Calculated properties

Calculations on Zr6RuPd2 (space group I4/mcm) with r²SCAN yield a calculated band gap of 0.00 eV.

With r²SCAN+rVV10, we obtain for RbCuBr₃ (space group Pbcn, #60) a density of 4.47 g/cm³, an energy above competing phases of 13 meV/atom and a cohesive energy of 2.94 eV/atom.